According to GGA-PBEsol, Fe7W in Im-3m (applied [110]–[001] shear of +2.25%) has a mean nearest-neighbour distance of 2.444 Å, a min. W–1NN distance of 2.444 Å and a distance from W to its farthest first-shell neighbor of 2.496 Å.
According to GGA-PBEsol, Fe2Co6NiSi3 in I4/mmm (+2% axial strain along [100] at fixed cross-section) has a mean nearest-neighbour distance of 2.379 Å, a min. Co–1NN distance of 2.357 Å and a distance from Co to its farthest first-shell neighbor of 2.801 Å.
At the GGA-PBE level, CuGaHfTiO6 in R3 (at the lattice parameters of CuAlHfTiO6) shows a mean nearest-neighbour distance of 1.937 Å and a ⟨d⟩ from the Ga site to its 6 NNs of 2.012 Å.
According to GGA-PBEsol, Sc2Zr2Al3 in P6/mmm (at the lattice parameters of Sc2Ta2Al3) has a mean nearest-neighbour distance of 2.713 Å and a ⟨d⟩ from the Zr site to its 8 NNs of 2.866 Å.
According to rev-vdW-DF2, MoSeTe in P6_3mc (biaxially strained by +1.5% in the (0001) plane, cell otherwise fixed) has a mean nearest-neighbour distance of 2.623 Å, a min. Se–1NN distance of 2.566 Å and a distance from Se to its farthest first-shell neighbor of 2.566 Å.
According to rev-vdW-DF2, CsGaO2 in P4/mmm (at the lattice parameters of TlGaO2) has a mean nearest-neighbour distance of 2.210 Å and a ⟨d⟩ from the Cs site to its 4 NNs of 3.183 Å.
According to GGA-PBEsol, NbWO4 in Cmmm (+2.25% shear strain between [001] and [100]) has a mean nearest-neighbour distance of 1.992 Å, a min. O–1NN distance of 1.957 Å and a distance from O to its farthest first-shell neighbor of 2.075 Å.
According to GGA-PBEsol, MgZn3O4 in Pm (applied [001]–[100] shear of +1.5%) has a mean nearest-neighbour distance of 1.971 Å, a min. O–1NN distance of 1.960 Å and a distance from O to its farthest first-shell neighbor of 1.991 Å.